Al5 Ta1 Ti6 (P2/m, No. 10) | AM05 (remark: doubtful: it includes the strain energy of another functional's geometry) | formation energy from the elements: -0.33 eV/atom
Se8 Sn1 W2 (P-3m1, No. 164) | rev-vdW-DF2 | formation energy from the elements: 0.07 eV/atom